Computed values

Crystal & Symmetry & Theory & Energy of formation [eV/atom] \\
\hline
Pb3SeSTe & C2/c & r2SCAN meta-GGA & -0.59 \\
cubic Cs2NbI6 & Fm-3m & r2SCAN meta-GGA & -1.30 \\